[r2SCAN, with independent particles] Cu2SnTeSe2 in Imm2: film's extinction coefficient k at 365 nm = 1.39, film's refractive index n at 365 nm = 2.83